Computed values

Formula  Space group  Method  Imaginary part of the interband dielectric function at 0.5 eV  Imaginary part of the interband dielectric function at 0.75 eV  Imaginary part of the interband dielectric function at 1 eV  Imaginary part of the interband dielectric function at 1.25 eV  Imaginary part of the interband dielectric function at 1.5 eV  Imaginary part of the interband dielectric function at 2 eV
ScHfTa2C4  P2/m  DFT-r2SCAN  7.7  8.2  7.1  6.6  6.7  10
MgPtAl  Pnma  DFT-r2SCAN  75  53  41  31  22  13